Calculated properties

crystal & symmetry & system & functional & remark & substitution energy E$_{sub}$ [eV] \\
\hline
PdCaF$_4$ & No. 140 & Sr replacing Ca (SrCa), 1-in-4 replacement & PET-OMat-S (machine-learned potential) & - & -0.1 \\
Co2Al5 & P63/mmc & Pt substituting for Co (12-fold site), 1 in 8 & DFT (LDA) & doubtful: it includes the strain energy of another functional's geometry & -0.8 \\
GaTa$_3$C & No. 63 & Hf replacing Ta (HfTa) (15-fold site), 1-in-18 replacement & DFT-PBEsol & - & -0.3 \\
A15 V$_3$Al & - & substitutional Bi on the Al site, 1 in 8 & DFT (r2SCAN) & doubtful & 1.1 \\